According to r2SCAN+D3(BJ), scandium tantalum oxide (ScTaO₄) (space group P2/m) (remark: doubtful) has a directional harmonic mean hole mass ⟨1/m_h*⟩⁻¹ of 2.341 m_0.